Simulation summary

Crystal; System; Method; Remark; Excess specific resistance relative to the clean boundary [fΩ m²]; Areal resistance [fΩ m²]; Electron reflection coefficient R (mean) [%]; Ballistic Landauer conductance per unit area [×10¹⁵ S/m²]
Ni at the Σ9 (114)[11̄0] symmetric tilt grain boundary in bcc W; substituting for W, 2.35 solute atoms per nm²; PBEsol + Landauer transport; "the same calculation in r2SCAN missed its lab check on pure metals' clean boundaries; the functionals differ widely on the added resistance; may not be converged"; 0.1; 1.32; 55.7; 0.4218
Sn solute at the (101̄3)[12̄10] STGB in hcp Ru; substituting for Ru, 4.5 solute atoms per nm²; r2SCAN + Landauer transport; "this method missed its lab check on pure metals' clean boundaries; may not be converged"; 0.348; 0.667; 54.0; 0.8097